Within PBEsol, the polar Pca2₁ phase of Hf0.5Zr0.5O2 with 6.25 cat.% Ge (epitaxially strained to the (001) plane of the polar phase at -3% biaxial strain, in its own lowest-energy orientation, single Hf15Zr15Ge2O64 SQS) (remark: not checked against measurements) is found to have an energy relative to the polar Pca21 film of -52.2 meV per formula unit.

an isolated system of one neutral aluminum atom and one neutral cesium atom (spin treatment: unrestricted, state: lowest found) was studied in scalar-relativistic MP2 (remark: unlike r2SCAN's), where its net number of unpaired spins (0.8 Å apart) equals 2 and its net number of unpaired spins (1 Å apart) equals 2.